{"formula": "B3 H2 Na3 O7", "sg": "No. 62", "xc": "DFT (r2SCAN)", "K0 [GPa]": 56}
{"formula": "Al1 Au8 Cu2", "sg": "No. 12", "xc": "DFT (r2SCAN)", "atomic volume [Å^3/atom]": 16}
{"formula": "benitoite-type barium zirconium silicate", "xc": "DFT (r2SCAN)", "average volume of barium atoms by Bader partitioning [Å³]": 26.7, "average volume of zirconium atoms by Bader partitioning [Å³]": 9.9, "average volume of silicon atoms by Bader partitioning [Å³]": 2.8, "average volume of oxygen atoms by Bader partitioning [Å³]": 16.8}
{"formula": "Sc2Mg2Ag", "sg": "I4/mmm", "xc": "DFT (r2SCAN)", "CIELAB lightness L*": 79, "a*": 3, "b* (CIELAB color)": 14, "CIELAB chroma C*": 14}
{"formula": "Rh5 Ti6 Zn1", "sg": "No. 12", "xc": "DFT (r2SCAN)", "average volume of titanium atoms by Bader partitioning [Å³]": 10.0, "average volume of rhodium atoms by Bader partitioning [Å³]": 20.6, "average volume of zinc atoms by Bader partitioning [Å³]": 15.7}
{"formula": "Cu1 Li1 Se3 Th1", "sg": "No. 63", "xc": "DFT (r2SCAN)", "number of 3d electrons per copper atom in filled states": 9.7, "occupied Cu 3d band centre relative to the VBM [eV]": -1.83, "number of 6d electrons per thorium atom in filled states": 2.4, "number of 5f electrons per thorium atom in filled states": 0.6, "occupied Th 5f band centre relative to the VBM [eV]": -1.41, "number of 4p electrons per selenium atom in filled states": 4.7}
{"formula": "Dy1 La2 Se6 Tl3", "sg": "No. 12", "xc": "r2SCAN+rVV10", "effective mass of electrons [m0]": 1.00}
{"formula": "ScMn3C", "sg": "Pm-3m", "xc": "DFT (r2SCAN)", "total magnetic moment per atom [μB per atom]": 0.0}
{"formula": "CeAg3F7", "sg": "Cm", "xc": "DFT (r2SCAN)", "electron DOS effective mass [m0]": 48, "Nc at 300 K [cm^-3]": 8.4e+21, "ΔE to next CB [eV]": 0.09, "effective hole mass [m0]": 12, "hole DOS effective mass [m0]": 16, "effective density of states in the valence band at 300 K [cm^-3]": 1.6e+21}
{"formula": "Cu2 La5 Pt1", "sg": "No. 140", "xc": "DFT (r2SCAN)", "La 5d partial density of states at the Fermi level per eV per La atom": 0.90, "La 4f partial density of states at the Fermi level per eV per La atom": 0.093, "Pt 5d partial density of states at the Fermi level per eV per Pt atom": 0.13, "Cu 3d partial density of states at the Fermi level per eV per Cu atom": 0.083}
{"formula": "Cs2K2BeAs2", "sg": "R-3m", "xc": "r2SCAN+rVV10 shifted to the HSE06 gap", "n(0)": 2.22, "electronic contribution to the dielectric constant": 4.91, "refractive index n (λ = 589 nm)": 2.54, "birefringence in the long-wavelength limit": 0.175, "Δn(589 nm)": 0.358, "direct absorption edge (α = 1 μm⁻¹) [eV]": 2.40}
{"formula": "Ni2HfGa", "sg": "Fm-3m", "xc": "DFT (r2SCAN)", "modulus of rigidity (G) [GPa]": 38.7, "elastic modulus [GPa]": 108, "transverse contraction ratio": 0.40, "density [g/cm3]": 11.1, "bulk modulus −V(∂P/∂V) [GPa]": 176, "universal anisotropy index A^U": 0.14}
{"formula": "Al1 Au7", "sg": "No. 225", "xc": "DFT (r2SCAN)", "dip position in the reflection spectrum [nm]": 480, "reflectivity at the dip wavelength [%]": 48}
{"formula": "At1 Mo1 S1", "sg": "No. 216", "xc": "r2SCAN+rVV10", "magnitude of CQ(S) [MHz]": 7.44, "S NQR frequency ν_NQR (highest line) [MHz]": 3.72, "Vzz(At) [×10²¹ V/m²]": -47.8, "asymmetry parameter of the electric field gradient at At": 0.00}
{"formula": "Ba1 O10 U4", "sg": "No. 139", "xc": "r2SCAN+U", "average volume of barium atoms by Bader partitioning [Å³]": 22.8, "average volume of uranium atoms by Bader partitioning [Å³]": 15.5, "average volume of oxygen atoms by Bader partitioning [Å³]": 12.6}
{"formula": "Ga1 I4 K1 Tl2", "sg": "No. 10", "xc": "r2SCAN+rVV10", "magnitude of CQ(Ga) [MHz]": 0.779, "Ga NQR frequency ν_NQR (highest line) [MHz]": 0.389}
{"formula": "Mo1 S2 Se4 Te2 W3", "sg": "No. 156", "xc": "r2SCAN+rVV10", "K/G": 1.41, "compressional wave velocity [km/s]": 3.47, "transverse acoustic velocity [km/s]": 2.09, "average acoustic velocity [km/s]": 2.32, "ΘD [K]": 249, "minimum lattice thermal conductivity [W/(m·K)]": 0.56}
{"formula": "Ag7 F12 Rh1", "sg": "No. 148", "xc": "DFT (r2SCAN)", "ρλ product along the least favorable axis [×10⁻¹⁶ Ω m²]": 129, "transport spin polarisation [%]": -99}
{"formula": "La1 Pd9 Sc2", "sg": "No. 123", "xc": "DFT (r2SCAN)", "minimum Pd–Pd interatomic distance [Å]": 2.79, "minimum Sc–Pd interatomic distance [Å]": 2.79, "minimum La–Pd interatomic distance [Å]": 2.88}
{"formula": "Ba3VS5", "sg": "Pnma", "xc": "r2SCAN+rVV10", "maximum sphere-projected spin moment [μ_B]": 0.83, "mean spin splitting ⟨ΔEs⟩ of the filled bands (topmost 1 eV) [eV]": 0.005, "average spin splitting in the lowest 1 eV of unoccupied states [eV]": 0.008, "min E(other magnetic orders) − min E(altermagnetic orders) [meV per magnetic atom]": 0.4}
{"formula": "ScTiCuGa", "sg": "F-43m", "xc": "DFT (r2SCAN)", "unscreened plasma energy of the conduction electrons [eV]": 1.70, "energy of the lowest plasmon mode [eV]": 14.36, "fraction of incident sunlight absorbed by an opaque specimen [%]": 48, "visible light transmittance of a 10 nm film [%]": 36, "avg. Im ε_inter for λ from 800 to 2500 nm": 35}
{"formula": "Ge6 Rh4 Sc1", "sg": "No. 121", "xc": "DFT (r2SCAN)", "ρλ product along the least favorable axis [×10⁻¹⁶ Ω m²]": 33.5}
{"formula": "Sr2 Te6 Y3", "sg": "No. 12", "xc": "r2SCAN+rVV10", "minimum Y–Te interatomic distance [Å]": 3.08, "minimum Sr–Te interatomic distance [Å]": 3.26}
{"formula": "Pd4Si", "sg": "Fdd2", "xc": "DFT (r2SCAN)", "imaginary part of the interband dielectric function at 0.5 eV": 50, "imaginary part of the interband dielectric function at 0.75 eV": 23, "imaginary part of the interband dielectric function at 1 eV": 25, "imaginary part of the interband dielectric function at 1.25 eV": 25, "imaginary part of the interband dielectric function at 1.5 eV": 24, "imaginary part of the interband dielectric function at 2 eV": 18}